Computed values

ZrAu2 (I4/mmm)
functional: rVV10
volume: 19.6 Å³/atom

paraelectric SbSI (Pnma)
functional: HSE06, corrected for spin-orbit coupling
calculated least direct gap: 2.31 eV
experiment: smallest direct gap = 1.88 eV (paraelectric, along c, 298 K, E parallel to c, absorption edge)